{"compound": "GaAs", "system": "Br interstitial (Br_i), ground-state configuration along the migration path", "method": "r²SCAN", "remark": "this method missed its lab check", "lowest principal value of the elastic dipole tensor for q = +1, E_F = E_VBM (positive = expansive) [eV]": 7.7, "median eigenvalue of P_ij for q = +1 and E_F = E_v (positive = lattice expansion) [eV]": 8.6, "maximum principal elastic dipole, charge +1, E_F − E_VBM = 0 (positive for expansion) [eV]": 26.9}
{"compound": "PtAl2", "space_group": "Fm-3m, no. 225", "system": "Mo diffusion by exchange with a vacancy, occupying the Al lattice site, associated with a missing Al atom", "method": "r²SCAN", "remark": "not checked against measurements", "vacancy–solute binding energy, positive for attraction [eV]": 0.16}
{"compound": "antipolar orthorhombic (Pbca) ZrO2 with N on 3.12% of the anion sites and H on 3.12% of the anion sites", "system": "stress-free, Zr32O60N2H2 cell", "method": "HSE06 on r2SCAN+rVV10 geometries", "remark": "not checked against measurements", "calculated bandgap energy (counting any defect levels) [eV]": 4.68}
{"compound": "Si2H6 adsorbed on the Cl-precovered (8.5 nm⁻²), Co/Si-terminated CoSi(100) surface", "system": "cell cross-section 1.17 nm^2", "method": "RPBE//rev-vdW-DF2", "remark": "the same calculation in rev-vdW-DF2 missed its lab check on clean surfaces; the surface itself rearranges; it may split as it lands; an adsorbed state may be short-lived; it binds differently on the clean surface", "change in adsorption energy relative to the clean surface (positive = weaker binding) [eV]": 1.51}
{"compound": "sapphire (Al2O3)", "system": "Ga-Ge pair (Ga_Al–Ge_Al), charge 0, spin 1/2, about C3 symmetry, nucleus: O with 4 Al at 1.84 to 1.99 Å, 4.19 Å from the atom with the most spin, mean of 3 alike", "method": "DD-PBE0 on HSE06 geometries", "remark": "this charge is never the stable one", "isotropic ¹⁷O hyperfine constant A_iso [MHz]": -5.49, "¹⁷O anisotropic HFCC A_aniso (A∥ = A_iso + 2A_aniso) [MHz]": -0.79, "electric quadrupole interaction constant eQV_zz/h of O-17 [MHz]": 2.21, "atomic spin population (Voronoi partitioning) [electrons]": 0.005}
{"compound": "gas-phase ligand exchange Ti(N(CH3)2)3Cp + AlH3 → TiH(N(CH3)2)3 + AlH2Cp", "method": "r2SCAN-D4//ωB97X-D3(BJ)", "remark": "not checked against measurements", "singlet TS enthalpy at 298 K with respect to the isolated reactants (step 1 of 2) [kJ mol⁻¹]": -4.1}
{"compound": "bare Mo(110) surface", "system": "band of the antisymmetric deformation of CH3 bonded to three Mo (mixed with the umbrella of CH3 bonded to three Mo; the lower in wavenumber of 2 such; one mode per cell) at the reacting site before the step Me* → CH2* + H* (earlier: Me is adsorbed alone), supercell cross-section 1.1 nm²", "method": "PBEsol", "remark": "such values missed their lab check in r2SCAN+rVV10", "harmonic vibrational frequency [cm⁻¹]": 1231}
{"compound": "Pb2ZrTiO6", "space_group": "R3m, no. 160", "system": "Mn dopant on a Zr site (Mn_Zr)", "method": "r2SCAN with HSE06 band edges", "remark": "this method missed its lab check on levels", "zero-phonon line (ZPL) for hole capture at q = -1 [eV]": 1.97, "reorganization energy for hole capture by the q = -1 defect [eV]": 1.15, "average phonon energy ⟨ħω⟩ for hole trapping at a defect of charge -1 [meV]": 58, "classical activation barrier to radiationless hole capture at a centre of charge -1 [eV]": 0.15, "PL FWHM (300 K, hole capture, initial charge -1) [eV]": 0.68}
{"compound": "m-HfO2", "system": "Si-W pair (Si_Hf–W_Hf), defect charge +1, electron spin 1/2, point symmetry ~C1", "method": "r2SCAN on HSE06 geometries", "integrated spin density summed over all Hf sites [electrons]": 0.05, "integrated spin density summed over all O sites [electrons]": 0.22, "integrated spin density summed over all Si sites [electrons]": 0.00, "integrated spin density summed over all W sites [electrons]": 0.73}
{"compound": "a-La2O3/a-SiO2 interface with a nearby oxygen vacancy", "system": "1.2 Å into the amorphous SiO2 from interface 1, total charge 0, reaction: Si-Si + H2 → Si-H + H-Si", "method": "r²SCAN", "remark": "one path at one site in one model; may include a change elsewhere in the stack; only H's modes are counted; not checked against measurements", "ZPE(TS) − ZPE(initial state), H isotope [eV]": 0.042, "zero-point energy correction to the forward activation energy, with deuterium [eV]": 0.029, "zero-point shift of the backward barrier, protium [eV]": -0.108, "change in reverse barrier height due to zero-point energy, D case [eV]": -0.077, "zero-point energy of the products minus that of the reactants, with hydrogen [eV]": 0.150, "change in reaction energy due to zero-point energy, deuterated [eV]": 0.106}
{"compound": "amorphous MgSiO3", "system": "one Kr atom, at one cell's lowest site, centred 2.3 Å from the nearest atom of the undisturbed glass, closest contact Kr to O 2.71 Å, at rest", "method": "r2SCAN+rVV10", "remark": "a learned potential made the glass", "maximum guest harmonic frequency in the frozen-host approximation [cm⁻¹]": 180, "ω_harm of the guest (2nd highest mode, fixed host) [cm⁻¹]": 90, "3rd highest harmonic vibrational wavenumber of the guest in the rigid glass [cm⁻¹]": 60}
{"compound": "amorphous Ga-Zn oxide (Ga:Zn = 2:1)", "system": "O atom (bonded to 2 Ga and 1 Zn; 2.99 Å from the defect) at an O vacancy holding one H (charge +1; as H on metal; the missing O was bonded to 2 Ga and 1 Zn; nearest metals Ga at 1.7 Å, Zn at 3.0 Å, Ga at 3.0 Å, Ga at 3.2 Å and Ga at 3.5 Å)", "method": "r²SCAN", "remark": "such values missed their lab check; a learned potential made the glass; includes a lasting rearrangement of the glass", "¹⁷O quadrupole coupling constant (C_Q) [MHz]": 5.92, "quadrupolar asymmetry parameter η_Q": 0.79}
{"compound": "baddeleyite (ZrO2)", "system": "F-Nb pair (F_O–Nb_Zr), charge +1, spin 1/2, on the O site with 3 Zr at a mean 2.09 Å, about C1 symmetry, nucleus: O with 1 Nb at 2.08 Å and 3 Zr at 2.19 to 2.29 Å, 2.08 Å from the atom with the most spin", "method": "r2SCAN on HSE06 geometries", "remark": "in a test radical the isotropic part was over 25% off the all-electron value", "isotropic ¹⁷O hyperfine constant A_iso [MHz]": -1.78, "¹⁷O anisotropic HFCC A_aniso (A∥ = A_iso + 2A_aniso) [MHz]": -3.94}
{"compound": "diffusion of the pair of substitutional Sn and a vacancy on Si sites along the (211) twin boundary in C11b MoSi2", "method": "PBEsol", "remark": "not checked against measurements; may be too low, as the bulk's cell is small", "point-defect segregation energy from bulk MoSi2 (negative if exothermic) [eV]": -2.26}
{"compound": "clean (101)-oriented anatase-type TiO2 surface", "system": "Cl atom (bonded to Si) of intact adsorbed SiHCl3, θ = 0.86 nm⁻²", "method": "r2SCAN ΔSCF on r2SCAN+rVV10 geometries", "remark": "its lab check passed, but had no case like this; at best metastable, as a reacted form is lower", "binding energy E_b of the chlorine 2p3/2 level with respect to the vacuum level of the surface without adsorbates (calibrated to one measured line) [eV]": 206.15}
{"compound": "indium gallium oxide (amorphous, 1 In per 5 Ga)", "system": "O atom (neighbours Ga at 1.89 Å (which has 3 O), Ga at 1.90 Å (5 O), Ga at 1.93 Å (5 O); 2.57 Å from the defect) at an O vacancy with one H 2.1 Å away (charge 0; as H on metal; the missing O was bonded to 3 Ga; the metals nearest to the vacant site are Ga at 1.7 Å, Ga at 2.2 Å, Ga at 2.4 Å, Ga at 3.2 Å and Ga at 3.4 Å)", "method": "HSE06 on r2SCAN geometries", "remark": "not checked against measurements; a learned potential made the glass; this form is never the stable one in HSE06", "isotropic ¹⁷O hyperfine constant a_iso [MHz]": -64.6, "principal ¹⁷O HFCC (smallest in magnitude) [MHz]": -50.9, "intermediate-magnitude ¹⁷O A-tensor principal component [MHz]": -51.5, "largest-magnitude ¹⁷O A-tensor principal component [MHz]": -91.4}